formula & space group & system & functional & remark & result \\
\hline
bare Mo(110) & - & reaction Hf(MeCp)2Me(OMe) → Hf(MeCp)2(OMe)* + Me* (Hf(MeCp)2Me(OMe) = methoxo(methyl)bis(methylcyclopentadienyl)hafnium), 1.12 nm² cell, gas at 10 Pa & transition-state theory on optB88-vdW//r²SCAN+rVV10 & r2SCAN+rVV10 missed its lab check on sticking probabilities; crowded by its periodic images; the adsorbed molecule has a nearly broken bond; with estimated vibrations & Arrhenius activation energy of the reaction from the adsorbed state (250 °C) 0.89 eV; log10 of the rate constant of the reaction from the adsorbed state in s⁻¹ (250 °C) 3.9 \\
amorphous Si3N4 with 4.3 NH2 and 4.3 NH per nm², carrying the product of Mo(C6H6)2 → Mo(C6H6)* + C6H6 & - & reaction Mo(C6H6)* + H2 → MoH(C6H6·H)*, surface cell area 1.16 nm² & rev-vdW-DF2//r²SCAN+rVV10 & not checked against measurements; its edge-sharing tetrahedra may be unusually reactive; its electronic state is in doubt; one patch of a glass that a learned potential made; the precursor's own reaction is doubtful; the slab has a lower form & reaction energy (from the separated reactants to the adsorbed products, with the surface annealed) 0.47 eV \\
H_i in low-density a-InGaZnO₄ (ρ = 4.75 g/cm³) & - & Fermi level at the conduction band edge, relative to ½H₂ & HISS & a learned potential made the glass; not checked against measurements & standard deviation over sites of the formation energy (charge +1) 0.27 eV; standard deviation over sites of the formation energy (charge -1, counting only the hydride at -1) 0.38 eV \\
gas-phase reaction HF + Si(OCH3)(OSiH3)3 → CH3OH + SiF(OSiH3)3 & - & second reactant: a molecular model of a methoxy group; surface modeled: silica & ωB97X-D3(BJ) & - & H-O distance (new bond in the first product) 0.96 Å; H-O Mayer bond order (new bond in the first product) 0.98; Si-F distance (new bond in the second product) 1.58 Å; Si-F Mayer bond order (new bond in the second product) 1.22; Hirshfeld charge on the Si at the reaction site in the second product 0.63 e \\
Ag_2/Gr & - & most stable 3D or vertical isomer & r²SCAN+rVV10 & - & shortest Ag-Ag distance within the cluster 2.52 Å; shortest distance to a surface C atom 2.48 Å; net Bader charge on the cluster -0.02 e; net Hirshfeld spin moment on the cluster 0.0 μB; adhesion energy against the free cluster frozen in this shape (positive if bound) 0.55 eV \\
SiO₂ (silicon dioxide) & P3₁21, No. 152 & α-quartz structure, uniaxial tension along [0001], all other stress components relaxed & r²SCAN & past the first instability in r2SCAN & shortest Si-O distance (among the unstrained crystal's neighbours, at the highest stress) 1.76 Å; longest Si-O distance (among the unstrained crystal's neighbours, at the highest stress) 1.78 Å \\
amorphous In2O3 & - & O atom (bonded to 3 In; 2.42 Å from the defect) at interstitial H (charge +1; as a hydroxyl; nearest metals In at 2.5 Å, In at 2.6 Å, In at 2.7 Å, In at 2.8 Å and In at 3.0 Å) & r²SCAN & not checked against measurements; a learned potential made the glass; without the cell's charged background, about 0.2 eV higher per unit of positive charge; with the core hole its sign may differ & initial-state O 1s binding-energy shift (relative to its element's mean in the defect-free film) -0.16 eV; initial-state O 1s binding-energy shift (relative to the same atom without the defect) -0.02 eV \\
the gas-phase dissociative ionization e⁻ + GeMe3(NMe2) → GeMe2(NMe2)⁺ + CH3 + 2 e⁻ & - & - & PBE0-D3(BJ)//ωB97X-D3(BJ) & not checked against measurements & thermochemical threshold energy at 0 K 8.88 eV \\